DFT results

PET-OMat-S (machine-learned potential) gives CoCu2Ni (P3m1, trigonal) an enthalpy of formation of 0.05 eV atom⁻¹. PET-OMat-S (machine-learned potential) predicts that ZnGeN2 (P-6m2) (remark: doubtful: it includes the strain energy of another functional's geometry) has an enthalpy of formation of 0.66 eV atom⁻¹. DFT-PBE predicts that Y4Co4CuP8 (Amm2) has an enthalpy of formation of -0.95 eV atom⁻¹. AM05 gives CCa2P2Y2 (P-6m2, hexagonal) (remark: doubtful: it includes the strain energy of another functional's geometry) an enthalpy of formation of -0.60 eV atom⁻¹. DFT (LDA) gives GeSSe (P2/m, monoclinic) an enthalpy of formation of -0.24 eV atom⁻¹. DFT-PBEsol gives B8CrMo (C2/m, monoclinic) an enthalpy of formation of -0.26 eV atom⁻¹. PET-MAD-S 1.6 (machine-learned potential) predicts that CNZr3 (R-3, rhombohedral) has an enthalpy of formation of -1.26 eV atom⁻¹. DFT-PBEsol predicts that InAl5N6 (P3m1) has an enthalpy of formation of -1.21 eV atom⁻¹. DFT-PBE predicts that GeSi4C5 (R3m) has an enthalpy of formation of -0.13 eV atom⁻¹. DFT (LDA) gives Cl2P2VW (P-6m2, hexagonal) (remark: doubtful: it includes the strain energy of another functional's geometry) an enthalpy of formation of -0.19 eV atom⁻¹. DFT-r2SCAN gives Co4TaW (F-43m, cubic) (remark: doubtful: it includes the strain energy of another functional's geometry) an enthalpy of formation of -0.02 eV atom⁻¹. DFT-r2SCAN gives CHfSiSn (P3m1, trigonal) an enthalpy of formation of 0.60 eV atom⁻¹.